DFT results

| crystal | space group | case | theory | remark | rigid ΔW_sep per Nb atom (doped minus pure crystal) [eV] | critical stress σ_c for rigid cleavage, estimated at the r²SCAN peak-stress opening [GPa] | relative change in peak traction compared with the pure crystal, estimated at the r2SCAN peak opening [%] |
|---|---|---|---|---|---|---|---|
| cubic molybdenum | Im-3m | brittle cleavage along a (100) sheet of Nb solutes occupying Mo lattice sites, 2.52 Nb per nm² or 1 per 4 primitive cells of the plane, neutral cell, cut between atomic planes 1.58 Å apart | RPBE on rescaled r²SCAN geometries | not checked against measurements; may be of another magnetic state | -0.15 | 36.6 | -1.5 |